[HSE06] potassium trifluorostannate(II) (KSnF3) (R-3, rhombohedral), (10-11)-oriented surface, t_film = 10.7 Å: electron affinity χ = 1.1 eV
[r²SCAN] Cu2GeSSe2 (Cmc21), (100) surface, 17.3 Å film: electron affinity χ = 4.4 eV
[MS0] Ca2MgS3 (P-3m1), (10-10) surface, 10.1 Å film: electron affinity χ = 2.9 eV
[PBEsol+D3(BJ)] rubidium hydrosulfide (RbHS) (P21/m, monoclinic), (010)-oriented surface, t_film = 15.1 Å: electron affinity χ = 1.6 eV
[rMS-RPBEl] tin arsenide (SnAs) (R3m, rhombohedral), isolated sheet, 3L: electron affinity χ = 4.3 eV
[PBEsol] (010) GaSc4N5 surface (Immm, orthorhombic), t_film = 6.7 Å: electron affinity χ = 3.4 eV
[WC] (001) pseudo-scheelite CsO4I surface, t_film = 14.4 Å: electron affinity χ = 3.8 eV
[PBEsol] Sr2ZrTiO6 (I4/m), (100) surface, 8.4 Å film: electron affinity χ = 3.2 eV
[rVV10] Zr2Hf3S9Te (Cm, monoclinic), isolated sheet, 1L: electron affinity χ = 5.2 eV
[TASK] (110) wolframite-type scandium tantalate surface, t_film = 7.3 Å: electron affinity χ = 2.3 eV
[HISS] (100) CuScSSe surface (C2/m, monoclinic), t_film = 12.4 Å: electron affinity χ = 3.4 eV
[HSE06] (100) orthorhombic gadolinium nickelate surface, t_film = 8.2 Å (remark: doubtful: the result may owe much to the strain of another method's geometry): electron affinity χ = 5.8 eV
[r²SCAN] titanium dioxide (TiO2) (Pnma, orthorhombic), (001)-oriented surface, t_film = 18.1 Å: electron affinity χ = 3.8 eV [expt.: TiO2 (phase not stated): electron affinity 4.1 eV]
[sX-LDA] (10-10) YKTe2 surface (R-3m, rhombohedral), t_film = 7.7 Å: electron affinity χ = 4.2 eV
[PBEsol] dicopper tin trisulfide (Cu2SnS3) (Cmc21, orthorhombic), (100)-oriented surface, t_film = 17.0 Å: electron affinity χ = 4.8 eV
[LDA] (11-20) BiInTe2 surface (R3m, rhombohedral), t_film = 11.0 Å: electron affinity χ = 3.9 eV